Computed values

Task: estimate the BEEF-vdW result for Ti2SiBiTe2 (P-4m2, No. 115).
Answer: stiffness matrix element C33 145.3 GPa, stiffness matrix element C44 34.42 GPa and νH 0.286

Q: What does GGA-PBEsol give for AgPdCaSi2 (I-4m2, No. 119)?
A: The stiffness matrix element C33 is 176.8 GPa, the stiffness matrix element C44 is 51.54 GPa, the νH is 0.313, the longitudinal acoustic velocity (polycrystalline average) is 5.339 km/s, the polycrystalline transverse sound velocity is 2.786 km/s and the θD from the mean sound velocity is 355.7 K.

Task: estimate the GGA-PBEsol result for Zr2CuAs2 (P63/mmc).
Answer: stiffness matrix element C33 151.7 GPa, stiffness matrix element C44 84.94 GPa, νH 0.315, longitudinal acoustic velocity (polycrystalline average) 5.332 km/s, polycrystalline transverse sound velocity 2.774 km/s and θD from the mean sound velocity 356.1 K

Task: estimate the r2SCAN meta-GGA result for InYF6 (R-3, No. 148).
Answer: stiffness matrix element C33 44.95 GPa, stiffness matrix element C44 27.91 GPa, νH -0.122, longitudinal acoustic velocity (polycrystalline average) 2.680 km/s, polycrystalline transverse sound velocity 1.996 km/s and θD from the mean sound velocity 246.8 K